Computed values

Within r2SCAN, K3AlH6 [P21/c] is found to have a theoretical E$_g$^dir of 3.61 eV.

Al$_2$CsF$_7$ [P4/mmm] was studied in HSE06, where its theoretical E$_g$^dir equals 8.27 eV.

KLiCu2Te2 [P-3m1] was studied in HSE06, where its theoretical E$_g$^dir equals 1.90 eV.

Cs3AuSe2 [R-3c] was studied in HSE06, where its theoretical E$_g$^dir equals 2.77 eV, its mass per unit volume equals 4.60 g/cm^3 and its signed distance to the hull of all other phases (positive above) equals -59 meV atom⁻¹.

Within HSE06, TiLaLiO$_4$ [Ama2] is found to have a theoretical E$_g$^dir of 6.03 eV.

MnUO4 [Imma] was studied in r2SCAN+U, where its theoretical E$_g$^dir equals 0.77 eV.

MnLi$_2$TeSe [R3m] was studied in HSE06, where its theoretical E$_g$^dir equals 2.79 eV.

Within HSE06, KIO$_4$ [I4$_1$/a] is found to have a theoretical E$_g$^dir of 4.43 eV.

CrSi$_2$O$_5$ [C2/m] was studied in r2SCAN+U, where its theoretical E$_g$^dir equals 2.82 eV.

Within HSE06, NSe$_2$Cl$_3$ [P$\bar{1}$] is found to have a theoretical E$_g$^dir of 2.08 eV.

PtCs$_6$SeI$_2$ [P4mm] was studied in HSE06, where its theoretical E$_g$^dir equals 2.50 eV.

Within r2SCAN+rVV10, Cr$_4$CN$_2$Cl$_2$ [P$\bar{3}$m1] is found to have a theoretical E$_g$^dir of 0.48 eV.

Cd$_2$GeSe$_4$ [I$\bar{4}$] was studied in HSEsol, where its theoretical E$_g$^dir equals 1.87 eV, its mass per unit volume equals 5.58 g/cm^3 and its signed distance to the hull of all other phases (positive above) equals 3 meV atom⁻¹.

Within HSE06, ordered Na$_{0.5}$Li$_{1.5}$SO$_4$ [P1] is found to have a theoretical E$_g$^dir of 7.32 eV and a mass per unit volume of 2.17 g/cm^3.

TaLaBa$_2$O$_6$ [Fm$\bar{3}$m] was studied in HSE06, where its theoretical E$_g$^dir equals 4.97 eV.

CaEuH4 [P21/m] was studied in PBE, where its theoretical E$_g$^dir equals 0.32 eV.

ZnCsAs [P6$_3$/mmc] was studied in HSEsol, where its theoretical E$_g$^dir equals 1.08 eV, its mass per unit volume equals 5.07 g/cm^3 and its signed distance to the hull of all other phases (positive above) equals -61 meV atom⁻¹.

CrAsO$_3$ [P6$_3$22] was studied in r2SCAN+rVV10, where its theoretical E$_g$^dir equals 2.74 eV.

BeKF$_3$ [P2$_1$2$_1$2$_1$] was studied in HSE06, where its theoretical E$_g$^dir equals 9.43 eV.

AlPrCaO$_4$ [I4mm] was studied in HSE06 (remark: 4f levels left out), where its theoretical E$_g$^dir equals 5.06 eV.

Within r2SCANh, LiCuBeS2 [C2/m] is found to have a theoretical E$_g$^dir of 2.66 eV, a mass per unit volume of 3.22 g/cm^3 and a signed distance to the hull of all other phases (positive above) of 138 meV atom⁻¹.

Within HSE06, RhSnS [P21/c] is found to have a theoretical E$_g$^dir of 0.93 eV.

NaHF$_2$ [I4/mcm] was studied in HSE06, where its theoretical E$_g$^dir equals 9.49 eV.

Within HSE06, K$_2$ZrB$_2$O$_6$ [R$\bar{3}$m] is found to have a theoretical E$_g$^dir of 5.34 eV, a mass per unit volume of 3.32 g/cm^3 and a signed distance to the hull of all other phases (positive above) of -23 meV atom⁻¹.